- the gas-phase protolysis Pt(MeCp)(CH3)3 + CH3C(O)OH → Pt(CH3C(O)O)(MeCp)(CH3)2 + CH4: transition-state theory with Eckart tunneling on r2SCAN-D4//ωB97X-D3(BJ) (remark: the same calculation in ωB97M-V missed its lab check on rates) log10(k_∞/cm³ molecule⁻¹ s⁻¹) at 100 °C -27.5, log10(k_∞/cm³ molecule⁻¹ s⁻¹) at 200 °C -25.1, log10(k_∞/cm³ molecule⁻¹ s⁻¹) at 300 °C -23.4, log10(k_∞/cm³ molecule⁻¹ s⁻¹) at 400 °C -22.2
- gaseous Ni(HCOO)(NO): ωB97X-D3(BJ) (remark: spin-contaminated) net dipole moment 0.76 D